Computed values

DFT-PBEsol gives the (101) surface plane of BaPbCl4 (barium lead chloride) (P4/mmm, no. 123) (8.2 Å film) a calculated electronic band gap of 3.28 eV.
vdW-DF3-opt1 predicts that the (110) surface plane of TlInF3 (thallium indium fluoride) (C2/m, no. 12) (4.2 Å film) has a calculated electronic band gap of 3.07 eV.